First-principles data

gas-phase dissociative electron attachment e⁻ + AsH(NEtMe)2 → As(NEtMe)2 + H⁻ / ωB97M-V//ωB97X-D3(BJ) (remark: not checked against measurements) / thermochemical threshold energy at 0 K 2.10 eV
the reaction SiH2I2* → SiHI2* + H* on Si-terminated Mo3Si(110) precovered with 3.7 N(CH3)2 per nm², 1.35 nm² cell / rev-vdW-DF2 (remark: this method missed its lab check on clean surfaces' barriers; the layer rearranges into a higher form than its reference, and a lower one may exist; the search may have missed a lower arrangement of the layer; any barrier to entering the layer is left out) / energy of the transition state relative to the gas-phase reactant -1.04 eV
an O vacancy with added F near the interface of amorphous Al2O3 on β-Ga2O3(-201), 6.0 Å into the β-Ga2O3 from interface 1 / HSE06 (remark: one site in one model) / net spin moment (charge state +1) 0.00 μB / length of the F atom's shortest bond, to Ga (charge state +1) 1.957 Å / intrinsic atomic orbital (IAO) charge of the F atom (charge state +1) -0.44 e
amorphous In-Ga oxide (In:Ga = 1:2), Ga atom (neighbours O at 1.86, 1.93, 2.05 and 2.11 Å; H at 1.56 Å; nearest metal Ga at 3.02 Å; 1.56 Å from the defect) at an O vacancy holding one H (charge -1; as H on metal; the missing O was bonded to 1 In and 2 Ga; nearest metals Ga at 1.6 Å, In at 1.7 Å, Ga at 2.1 Å, Ga at 3.2 Å and Ga at 3.8 Å) / r²SCAN ΔSCF (remark: not checked against measurements; a learned potential made the glass; metals trap two of the electrons, and in HSE06 such forms are almost never as stable as charge +1; without the cell's charged background, about 0.2 eV higher per unit of positive charge) / core-level Ga 2p binding-energy shift (relative to its element's mean in the defect-free film) -0.48 eV